DFT results

r2SCAN meta-GGA gives orthorhombic Sr₂Sn [Pnma, no. 62] a band gap pressure coefficient of -89.3 meV/GPa, a calculated change in band gap per unit volumetric strain of 2.33 eV, a calculated rate of change of the minimum vertical gap with the natural logarithm of volume of 2.33 eV and a bulk modulus of 26.1 GPa.

r2SCAN meta-GGA predicts that Pd2Sn3 [P63/mmc] has a single-crystal elastic constant C11 of 137 GPa, a single-crystal elastic constant C12 of 89.7 GPa, a single-crystal elastic constant C13 of 68.4 GPa, a single-crystal elastic constant C33 of 170 GPa and a single-crystal elastic constant C44 of 39.0 GPa.